1. AlN in No. 186, wurtzite structure, in hydrostatic tension: DFT (r2SCAN) E_strain at 0.8% mean linear strain 3.8 meV/atom, E_strain at 2% mean linear strain 23.2 meV/atom, E_strain at 4% mean linear strain 88.1 meV/atom, E_strain at 6% mean linear strain 187.7 meV/atom, E_strain at 8% mean linear strain 316.2 meV/atom, E_strain at 10% mean linear strain 468.2 meV/atom